| formula | space group | case | theory | result |
|---|---|---|---|---|
| NbPd₂ | #71 | at 2 GPa | r2SCAN | longest center-to-vertex distance in the Pd coordination polyhedron 2.816 Å; ΔV/V -0.930 % |
| Pd4Au | Immm | +0.5% biaxial strain in the (010) plane | r2SCAN | longest center-to-vertex distance in the Pd coordination polyhedron 2.898 Å; εzz (z normal to the (010) plane) -0.858 % |
| PdAg5 | Cmmm | +1.6% biaxial strain in the (100) plane | r2SCAN | longest center-to-vertex distance in the Pd coordination polyhedron 2.893 Å; εzz (z normal to the (100) plane) -2.262 % |
| Pd₅Sn | #12 | +1.5% biaxial strain in the (010) plane | r2SCAN | longest center-to-vertex distance in the Pd coordination polyhedron 2.855 Å; εzz (z normal to the (010) plane) -2.152 % |